DFT (r2SCAN) predicts that MoBiN3 [C2/c, monoclinic] has a mean distance from Bi to its 6 nearest neighbours of 2.647 Å.
DFT (r2SCAN) gives Ba4Pd8As4Bi3Sb [Amm2, orthorhombic] a mean distance from Bi to its 6 nearest neighbours of 2.893 Å.